Computed values

r2SCAN predicts that the (10-10) surface of BaCu2In (space group P63/mmc) (7.8 Å film) (remark: doubtful) has a N(E) within ~0.2 eV of EF of 0.464 states/eV per atom.
r²SCAN+D3(BJ) predicts that NbMn2S6 (space group C2/m) has a ΔHf of -1.0 eV per atom.